[PBE+D4] monoclinic Bi2O3, (010) surface plane, d_slab = 16.2 Å (remark: doubtful: it includes the strain energy of another functional's geometry): surface energy γ = 0.6 J/m2
[r2SCAN meta-GGA] PdNiGeSi (Pmn2_1, No. 31), (100) surface plane, d_slab = 3.4 Å (remark: doubtful: it includes the strain energy of another functional's geometry): surface energy γ = 1.3 J/m2